DFT results

orthorhombic YO4N (Pcca)
functional: r2SCAN+rVV10
enthalpy of formation: -1.90 eV/atom

monoclinic In2Au4La3 (C2/m)
functional: r2SCAN
remark: metallic, and in good metals electrons carry most of the heat
bulk modulus divided by modulus of rigidity: 3.54
longitudinal sound velocity v_L: 3.16 km/s
S-wave velocity V_S: 1.43 km/s
average sound velocity: 1.62 km/s
Debye characteristic temperature: 164 K
minimum lattice thermal conductivity κ_min: 0.39 W/m·K

Cs2Pb2O3 (I213)
functional: r2SCAN
r2SCAN gap without SOC: 2.05 eV

orthorhombic Pd9Hf5P7 (Amm2)
functional: r2SCAN
g(E_F): 0.26 per eV per atom

tetragonal RuFeCaGe2 (I-4m2)
functional: r2SCAN
absorptive part of the interband relative permittivity at 3 eV: 15
absorptive part of the interband relative permittivity at 5 eV: 7.1

orthorhombic Mg2CuNaF8 (Cmmm)
functional: r2SCAN
m*_DOS (electrons): 25 mₑ
electron effective density of states (Nc) at room temperature: 3.2e+21 cm⁻³
CB1–CB2 separation within the CBM spin channel: 0.35 eV
effective hole mass: 9.4 mₑ
hole density-of-states effective mass: 13 mₑ
effective density of states in the valence band at room temperature: 1.1e+21 cm⁻³

orthorhombic AlGa2Ir2NiTi3 (Amm2)
functional: r2SCAN
enthalpy of formation: -0.82 eV/atom

Ca5Se4S (Immm)
functional: r2SCAN+rVV10
valence-band separation E_v1 − E_v2: 0.00 eV

hexagonal TiP (P63/mmc)
functional: r2SCAN
ρ × λ (worst axis): 14.5 ×10⁻¹⁶ Ω m²

rhombohedral VIn2ScO6 (R3)
functional: r2SCAN+U
m_e*: 0.52 mₑ

ZrMnRu2 (P4/mmm)
functional: r2SCAN
remark: metallic, and in good metals electrons carry most of the heat
bulk modulus divided by modulus of rigidity: 1.95
longitudinal sound velocity v_L: 5.87 km/s
S-wave velocity V_S: 3.24 km/s
average sound velocity: 3.61 km/s
Debye characteristic temperature: 431 K
minimum lattice thermal conductivity κ_min: 1.1 W/m·K

Sr2LaZn3 (Cmmm)
functional: r2SCAN
mean Sr Bader volume: 21.8 Å3
mean La Bader volume: 26.4 Å3
mean Zn Bader volume: 33.2 Å3

monoclinic InCuCsCl6 (C2)
functional: r2SCAN+rVV10
m_h at 3° to [100]: 13 mₑ
m_h* along b: 37 mₑ

orthorhombic PdNi4 (Immm)
functional: r2SCAN
absorptive part of the interband relative permittivity at 3 eV: 9.8
absorptive part of the interband relative permittivity at 5 eV: 4.6

monoclinic C17H14AgClN2O5 (P21/m)
functional: r2SCAN+rVV10
m*_DOS (electrons): 3.2 mₑ
electron effective density of states (Nc) at room temperature: 1.4e+20 cm⁻³
CB1–CB2 separation: 0.00 eV
effective hole mass: 2.7 mₑ
hole density-of-states effective mass: 6.7 mₑ
effective density of states in the valence band at room temperature: 4.4e+20 cm⁻³

orthorhombic ordered In0.25Ga0.5Al0.25 (Pmmm)
functional: r2SCAN
ρ × λ (worst axis): 8.06 ×10⁻¹⁶ Ω m²

orthorhombic Pt6Pd5Zr (Immm)
functional: r2SCAN
enthalpy of formation: -0.39 eV/atom

tetragonal Al2Ni9Sb (P4/mmm)
functional: r2SCAN
Ni 3d PDOS at E_F (states/eV/Ni atom): 0.57
Al 3p PDOS at E_F (states/eV/Al atom): 0.088
Sb 5s PDOS at E_F (states/eV/Sb atom): 0.007
Sb 5p PDOS at E_F (states/eV/Sb atom): 0.11

monoclinic SmCa3Sb3 (Cc)
functional: r2SCAN+rVV10
m*_DOS (electrons): 3.8 mₑ
electron effective density of states (Nc) at room temperature: 1.9e+20 cm⁻³
CB1–CB2 separation: 0.00 eV
effective hole mass: 0.27 mₑ
hole density-of-states effective mass: 0.28 mₑ
effective density of states in the valence band at room temperature: 3.7e+18 cm⁻³

cubic Rh5PdTe8 (F-43m)
functional: r2SCAN
Pd-site V_zz: 0.00 ×10²¹ V/m²

cubic CuRhNiGe (F-43m)
functional: r2SCAN
plasma frequency ω_p: 5.67 eV
root mean square (RMS) electron velocity on the Fermi surface: 4.58 ×10⁵ m/s
λ × ρ_0: 9.00 ×10⁻¹⁶ Ω m²

CrNi3Sb4 (P-3m1)
functional: r2SCAN
Cr 3d PDOS at E_F (states/eV/Cr atom): 0.52
Ni 3d PDOS at E_F (states/eV/Ni atom): 0.46
Sb 5s PDOS at E_F (states/eV/Sb atom): 0.067
Sb 5p PDOS at E_F (states/eV/Sb atom): 0.31

orthorhombic ordered Ba0.5Ca1.5Ga (Cmmm)
functional: r2SCAN
g(E_F): 0.78 per eV per atom

tetragonal MnAgI4 (I-4)
functional: r2SCAN+U+rVV10
mean Ag Bader volume: 23.9 Å3
mean Mn Bader volume: 15.8 Å3
mean I Bader volume: 44.8 Å3